DFT results

Sr6Si2NH (P21/c); r2SCAN + spin-orbit coupling; SOC-induced valence-band spin splitting 0.00 meV; spin-splitting coefficient α_VB 0.00 eV Å; spin splitting Δ_CB 0.00 meV; conduction-band spin-splitting constant α 0.00 eV Å
CrB-type YGe (Cmcm, orthorhombic); r2SCAN; reflectance dip wavelength 660 nm; dip reflectance 38 %
YSc2Ag4Si4 (Immm, orthorhombic); r2SCAN; occupation n_3p per Si atom 3.4; centre of gravity of the occupied Si 3p states with respect to the Fermi energy -3.22 eV
Y3Ir2In4 (P-6, hexagonal); r2SCAN; unscreened plasma frequency 3.36 eV; root-mean-square Fermi velocity 4.11 ×10⁵ m/s; figure of merit ρ_0λ 19.4 ×10⁻¹⁶ Ω m²; minimum plasma frequency 2.45 eV; maximum plasma frequency 4.67 eV; resistivity × MFP along the best axis 9.70 ×10⁻¹⁶ Ω m²